Calculated properties

When the aqueous cleavage of the Ge-Ge bond of Ge(GeH3)3-GeH3 (a cluster model of germanium) by acid hydrolysis with H3O⁺ (3 further explicit waters, etchant at 1 mol/L, direct path with no adduct) is calculated with PBE0-D3(BJ)/SMD//B3LYP-D4 (remark: this method missed its lab check), the reactant-complex free energy at 25 °C, referenced to the free reactants is 27.4 kJ mol⁻¹, the G(TS) − G(separated reactants) at 25 °C for forming Ge-O, breaking Ge-Ge and transferring 2 H is 188.9 kJ mol⁻¹ and the ΔG of the product complex vs. separated reactants (25 °C) is 66.8 kJ mol⁻¹. When the aqueous scission of the silicon–nitrogen bond in Si(OH)3-N(CH3)SiH3 (a molecular model for SiCN) by HF in the presence of H3O⁺ (3 additional explicit water molecules, 1 M preassociated etchant, associative pathway) is calculated with PBE0-D3(BJ)/SMD//B3LYP-D4 (remark: this method missed its lab check), the reactant-complex free energy at 25 °C, referenced to the free reactants is 0.1 kJ mol⁻¹, the activation free energy ΔG‡ from the isolated reactants to TS1 at 25 °C (H transfer with formation of the Si-F bond) is 20.0 kJ mol⁻¹, the Gibbs free energy change for forming the intermediate adduct from the separated reactants at 25 °C is -25.8 kJ mol⁻¹, the relative free energy of TS2 at 25 °C (Si-N cleavage, separated reactants taken as zero) is -0.4 kJ mol⁻¹ and the ΔG of the product complex vs. separated reactants (25 °C) is -79.8 kJ mol⁻¹. When the cleavage of the Sn–O bond in the tin-oxo resist model cluster Sn(CH3)(OH)2-OSn(OH)2CH3 by aqueous HF (3 extra explicit H2O, [etchant] = 1 M, incoming ligand coordinates to the metal first) is calculated with PBE0-D3(BJ)/SMD//B3LYP-D4 (remark: this method missed its lab check; includes the metal's uptake of water; the metal may hold too few waters; forms with a further bridge, which can be much lower, were left out), the reactant-complex free energy at 25 °C, referenced to the free reactants is -14.5 kJ mol⁻¹, the relative Gibbs energy of TS1 (Sn-F formation, 25 °C, separated reactants taken as zero) is 5.9 kJ mol⁻¹, the relative Gibbs energy ΔG of the intermediate (bond uncleaved, incoming non-water group bound to the metal, 25 °C, separated reactants as zero) is -36.3 kJ mol⁻¹, the relative free energy of TS2 at 25 °C (Sn-O cleavage, separated reactants taken as zero) is -13.3 kJ mol⁻¹ and the ΔG of the product complex vs. separated reactants (25 °C) is -26.8 kJ mol⁻¹. When the solution-phase oxidation by HO2⁻ of the Si–Si linkage in SiH2(SiH3)–SiH3 (a cluster mimicking silicon, with water as solvent) (no additional explicit water molecules, 1 M etchant, stepwise oxidation) is calculated with DLPNO-CCSD(T)/CBS//B3LYP-D4 plus ωB97M-V/SMD solvation (remark: this method missed its lab check; with so few waters the separated reactants lie too high, so the etchant seems too reactive), the reactant-complex free energy at 25 °C, referenced to the free reactants is 23.8 kJ mol⁻¹, the Gibbs energy at 25 °C of intermediate 1 (bond not yet cleaved) with respect to the infinitely separated reactants is -6.3 kJ mol⁻¹, the ΔG(TS2) relative to separated reactants at 25 °C, Si–O forms and Si–O breaks is 25.0 kJ mol⁻¹, the free energy of intermediate 2 (an adduct) with respect to the isolated reactants at 25 °C is -4.0 kJ mol⁻¹, the Gibbs energy of the third transition state relative to the separated reactants (Si-O forms, Si-Si breaks and O-O breaks, 25 °C) is 14.9 kJ/mol and the ΔG of the product complex vs. separated reactants (25 °C) is -516.0 kJ mol⁻¹. We ran LC-ωPBE-D3(BJ)/SMD//B3LYP-D4 on the aqueous cleavage of the Si-O bond of Si(OSiH3)F2-OSiH3 (a cluster model of SiO2) by F⁻ (4 further explicit waters, etchant at 1 mol/L, associative path) (remark: this method missed its lab check) and found that its reactant-complex free energy at 25 °C, referenced to the free reactants is 21.4 kJ mol⁻¹, its relative Gibbs energy of TS1 (Si-F formation, 25 °C, separated reactants taken as zero) is 22.4 kJ mol⁻¹, its G(first intermediate, adduct) − G(separated reactants) at 25 °C is -4.2 kJ mol⁻¹, its free energy of the second transition state (formation of the Si–O bond) relative to the isolated reactants at 25 °C is 19.7 kJ mol⁻¹, its free energy of intermediate 2 (an adduct) with respect to the isolated reactants at 25 °C is 6.4 kJ mol⁻¹ and its free energy of the third transition state (3 hydrogen transfers) relative to the isolated reactants at 25 °C is 40.8 kJ mol⁻¹. When the aqueous cleavage of the Si-Si bond of Si(OH)3-Si(SiH3)3 (a cluster model of silicon) by HF2⁻ (3 further explicit waters, etchant at 1 mol/L, associative path) is calculated with r2SCAN-D4/SMD//B3LYP-D4 (remark: this method missed its lab check), the reactant-complex free energy at 25 °C, referenced to the free reactants is 1.0 kJ mol⁻¹, the relative Gibbs energy of TS1 (Si-F formation, 25 °C, separated reactants taken as zero) is 42.1 kJ mol⁻¹, the G(first intermediate, adduct) − G(separated reactants) at 25 °C is 18.2 kJ mol⁻¹, the Gibbs free energy of TS2 (Si–Si bond cleavage) relative to the separated reactants at 25 °C is 28.4 kJ mol⁻¹, the Gibbs energy of the 2nd intermediate with respect to the infinitely separated reactants at 25 °C (bond ruptured, new group attached to the centre) is -7.8 kJ mol⁻¹ and the free energy of the third transition state (3 hydrogen transfers) relative to the isolated reactants at 25 °C is -7.4 kJ mol⁻¹. When the aqueous cleavage of the Sn-O bond of Sn(OH)3-OSn(OH)2CH3 (a cluster model of a tin-oxo resist) by H2O2 (keeping its O-O bond) (3 extra explicit H2O, [etchant] = 1 M, incoming ligand coordinates to the metal first) is calculated with LC-ωPBE-D3(BJ)/SMD//B3LYP-D4 (remark: this method missed its lab check; includes the metal's uptake of water; the metal may hold too few waters; forms with a further bridge, which can be much lower, were left out), the reactant-complex free energy at 25 °C, referenced to the free reactants is -46.8 kJ mol⁻¹, the relative Gibbs energy of TS1 (Sn-O formation, 25 °C, separated reactants taken as zero) is -16.3 kJ mol⁻¹, the ΔG of the first intermediate (bond unbroken, new non-aqua ligand on the metal) vs. separated reactants at 25 °C is -39.6 kJ mol⁻¹, the ΔG(IM2) relative to isolated reactants (bond unbroken, new metal-bound group other than H₂O, T = 25 °C) is -39.7 kJ mol⁻¹, the relative Gibbs energy of TS3 (Sn-O scission, 25 °C, separated reactants = 0) is 0.3 kJ mol⁻¹ and the ΔG of the product complex vs. separated reactants (25 °C) is -25.8 kJ mol⁻¹. When the aqueous cleavage of the Ga-O bond of Ga(OH)2(H2O)-OGa(OH)2(H2O) (a cluster model of Ga2O3) by two HF (3 further explicit waters, etchant at 1 mol/L, its parts already together, a path on which the metal first binds the new group) is calculated with r2SCAN-D4/SMD//B3LYP-D4 (remark: this method missed its lab check; includes the metal's uptake of water; the metal may hold too few waters; forms with a further bridge, which can be much lower, were left out), the reactant-complex free energy at 25 °C, referenced to the free reactants is -39.3 kJ mol⁻¹, the relative Gibbs energy of TS1 (Ga-F formation, 25 °C, separated reactants taken as zero) is -25.3 kJ mol⁻¹, the ΔG of the first intermediate (bond unbroken, new non-aqua ligand on the metal) vs. separated reactants at 25 °C is -63.9 kJ mol⁻¹, the free energy of the second transition state (formation of the Ga–F bond) relative to the isolated reactants at 25 °C is -39.3 kJ mol⁻¹ and the relative Gibbs energy of TS3 (Ga-O scission, 25 °C, separated reactants = 0) is -41.5 kJ mol⁻¹. When Si–Si bond breaking by F⁻ attack on Si(OH)3-SiF3 in water (cluster model for Si) (3 extra explicit H2O, [etchant] = 1 M, associative pathway) is calculated with ωB97M-V/SMD//B3LYP-D4 (remark: this method missed its lab check), the reactant-complex free energy at 25 °C, referenced to the free reactants is 4.8 kJ mol⁻¹, the relative Gibbs energy of TS1 (Si-F formation, 25 °C, separated reactants taken as zero) is 22.7 kJ mol⁻¹, the G(first intermediate, adduct) − G(separated reactants) at 25 °C is -17.3 kJ mol⁻¹, the Gibbs free energy of TS2 (Si–Si bond cleavage) relative to the separated reactants at 25 °C is -0.5 kJ mol⁻¹, the Gibbs energy of the 2nd intermediate with respect to the infinitely separated reactants at 25 °C (bond ruptured, new group attached to the centre) is -35.8 kJ mol⁻¹ and the G(TS3) − ΣG(isolated reactants) for Si–O bond making with H transfer at 25 °C is -21.6 kJ mol⁻¹. We ran PBE0-D3(BJ)/SMD//B3LYP-D4 on aqueous-phase oxidation of the Si-Si bond of SiF3-Si(SiH3)2GeH3 (SiGe cluster model) by HO2⁻ (microsolvated by 3 additional H2O, c(etchant) = 1 mol/L, oxidation in multiple steps) (remark: this method missed its lab check) and found that its reactant-complex free energy at 25 °C, referenced to the free reactants is 21.9 kJ mol⁻¹, its Gibbs free energy change for forming the intermediate adduct from the separated reactants at 25 °C is -51.5 kJ mol⁻¹, its relative Gibbs energy of TS2 at 25 °C (forming Si-O, breaking Si-Si and O-O, transferring H, separated reactants = 0) is -30.1 kJ mol⁻¹ and its ΔG of the product complex vs. separated reactants (25 °C) is -545.6 kJ mol⁻¹. We ran ωB97M-V/SMD//B3LYP-D4 on the aqueous cleavage of the Ti-O bond of TiF3-OTi(OH)3 (a cluster model of TiO2) by HF2⁻ (3 further explicit waters, etchant at 1 mol/L, a path on which the metal first binds the new group) (remark: this method missed its lab check; includes the metal's uptake of water; the metal may hold too few waters; forms with a further bridge, which can be much lower, were left out) and found that its reactant-complex free energy at 25 °C, referenced to the free reactants is -46.4 kJ mol⁻¹, its activation free energy ΔG‡ from the isolated reactants to TS1 at 25 °C (H transfer with formation of the Ti-F bond) is -24.1 kJ mol⁻¹, its ΔG of the first intermediate (bond unbroken, new non-aqua ligand on the metal) vs. separated reactants at 25 °C is -77.9 kJ mol⁻¹, its Gibbs free energy of TS2 (Ti–F bond formation with H transfer) relative to the separated reactants at 25 °C is -39.6 kJ mol⁻¹ and its ΔG(IM2) relative to isolated reactants (bond unbroken, new metal-bound group other than H₂O, T = 25 °C) is -104.2 kJ mol⁻¹. We ran ωB97M-V/C-PCM//B3LYP-D4 on aqueous Ge-Si scission with HF as the etching species (GeH2(SiH3)-SiH3 cluster for SiGe) (1 extra explicit H2O, 1 M etchant, direct path, no adduct) (remark: this method missed its lab check) and found that its reactant-complex free energy at 25 °C, referenced to the free reactants is 37.7 kJ mol⁻¹, its G(intermediate) − G(separated reactants) at 25 °C (bond broken, new group on the center) is 248.2 kJ mol⁻¹, its Gibbs free energy of the second transition state (H transfer) relative to the separated reactants at 25 °C is 257.1 kJ mol⁻¹ and its ΔG of the product complex vs. separated reactants (25 °C) is 12.7 kJ mol⁻¹.